According to GGA-PBEsol, RhAl (CsCl prototype), Σ5 (310)[001] symmetric tilt GB, Cl on Rh site (one solute atom per 0.84 nm²) (remark: not checked against measurements) has an E_seg,min (from a substitutional site in bulk RhAl, negative if bound) of -2.04 eV.